Computed values

At the RPBE ΔSCF on r²SCAN+rVV10 geometries level, a surface Ru atom (bonded to 9 Ru, and to O of the adsorbate; 1.2 Å below the adsorbate-free surface's top heavy atom) beside intact adsorbed MeOH on (0001) face of ruthenium with 25% of its hcp hollows filled by oxygen in a 2×2 superstructure (coverage = 0.99/nm2) shows a Ru 3d5/2 BE (vs. EF, one-point calibration to experiment) of 279.72 eV and a ruthenium 3d5/2 core-electron binding energy shift (ΔCEBE) from the same level in the substrate of -0.28 eV.